First-principles data

We ran DFT (PBEsol) on hcp Ru (20-23)[1-210] symmetric tilt grain boundary (remark: not checked against measurements) and found that its work of separation of the interface is 5.22 J/m^2. We ran RPBE on the (11-23) twin boundary in WC-type TaN (remark: not checked against measurements) and found that its work of separation of the interface is 3.12 J/m^2. When fcc-Ir(111)/O/fcc-Ir(111) with an interfacial O areal density of 3.5 nm⁻² (written bottom/top, close-packed rows ∥, the two leads aligned with each other) is calculated with RPBE (remark: the same calculation in r2SCAN missed its lab check; an idealized interface), the W_sep (weakest cleavage plane) is 2.85 J/m^2. We ran r2SCAN meta-GGA on the (33-62) twin–matrix interface in WC-type WC (remark: not checked against measurements) and found that its work of separation of the interface is 4.62 J/m^2. When the Σ = 3 [1-10] (441)//(225) asymmetrical tilt boundary in NaCl-type MgO is calculated with DFT (PBEsol) (remark: not checked against measurements), the work of separation of the interface is 3.62 J/m^2. We ran RPBE on the Σ21 (541)[-111] symmetric tilt grain boundary in CsCl-type RhAl (remark: not checked against measurements) and found that its work of separation of the interface is 2.32 J/m^2. We ran RPBE on the Σ9 (110) twist grain boundary in bcc Mo (remark: not checked against measurements) and found that its work of separation of the interface is 4.21 J/m^2. We ran r2SCAN meta-GGA on fcc-Cu(111)/O/fcc-Cu(111) with an interfacial O areal density of 3 nm⁻² (bottom to top, close-packed rows parallel, leads twinned) (remark: this method missed its lab check; an idealized interface) and found that its W_sep (weakest cleavage plane) is 2.54 J/m^2. We ran r2SCAN meta-GGA on the (301)[010] symmetrical tilt grain boundary in C11b WSi2 (remark: not checked against measurements) and found that its work of separation of the interface is 3.79 J/m^2. We ran RPBE on the Σ3 [1-10] (77-8)_1/(-1-14)_2 asymmetric tilt boundary in a bcc W bicrystal (remark: not checked against measurements) and found that its work of separation of the interface is 5.79 J/m^2. We ran DFT (PBEsol) on a Σ = 83 (735) symmetric tilt grain boundary about the [11-2] axis in fcc Rh (remark: not checked against measurements) and found that its work of separation of the interface is 4.14 J/m^2. We ran r2SCAN meta-GGA on the Σ75 (7-51)[11-2] symmetric tilt grain boundary in diamond-cubic Si (remark: not checked against measurements) and found that its work of separation of the interface is 2.96 J/m^2. We ran DFT (PBEsol) on the Σ5 (310)[001] symmetric tilt grain boundary in fluorite CoSi2 (remark: not checked against measurements; may include another fault beside the boundary; a lower structure may exist) and found that its work of separation of the interface is 3.69 J/m^2. We ran HSE06 hybrid DFT on the Σ11 (332)[1-10] symmetric tilt grain boundary in diamond-cubic C (remark: not checked against measurements; the work of separation may be too high; may not be converged) and found that its work of separation of the interface is 7.45 J/m^2. When the Σ3 (77-8)/(-1-14)[1-10] asymmetric tilt grain boundary in bcc Ta is calculated with RPBE (remark: not checked against measurements; the work of separation may be too high; may not be converged), the work of separation of the interface is 4.64 J/m^2. We ran r2SCAN meta-GGA on the (013) twin grain boundary in monoclinic HfO2 (remark: not checked against measurements; a lower structure may exist; the work of separation may be too high; may not be converged; may depend on the cell's size) and found that its work of separation of the interface is 2.25 J/m^2. We ran r2SCAN meta-GGA on the fcc Cu(111) / 14.9 O atoms per nm² / hcp Ru(0001) junction (listed from the bottom up, matched at 13:12 surface cells, strained by up to 1.4%, each crystal's close-packed rows turned from the last one's by 16°) (remark: this method missed its lab check; an idealized interface) and found that its W_sep (weakest cleavage plane) is 0.93 J/m^2. When the (312) twin boundary in θ-CuAl2 is calculated with DFT (PBEsol) (remark: not checked against measurements; the cut leaves faces that lie above the crystal's plain ones), the work of separation of the interface is 2.54 J/m^2. We ran r2SCAN meta-GGA on the Σ5 (210)[001] symmetric tilt grain boundary in L12 Al3Sc (remark: not checked against measurements) and found that its work of separation of the interface is 2.28 J/m^2. When the Σ53 (6-41)[11-2] symmetric tilt grain boundary in rock-salt TiN is calculated with DFT (PBEsol) (remark: not checked against measurements), the work of separation of the interface is 3.17 J/m^2. We ran DFT (PBEsol) on the Σ7 (111) twist grain boundary in diamond-cubic Ge (remark: not checked against measurements; may depend on the cell's size) and found that its work of separation of the interface is 1.73 J/m^2. We ran RPBE on the (10-12) twin boundary in WC-type MoP (remark: not checked against measurements) and found that its work of separation of the interface is 3.12 J/m^2. We ran DFT (PBEsol) on hcp Os (10-11)[1-210] symmetric tilt grain boundary (remark: not checked against measurements) and found that its work of separation of the interface is 7.01 J/m^2. When the Σ7 (111) twist grain boundary in fluorite NiSi2 is calculated with r2SCAN meta-GGA (remark: not checked against measurements), the work of separation of the interface is 1.47 J/m^2.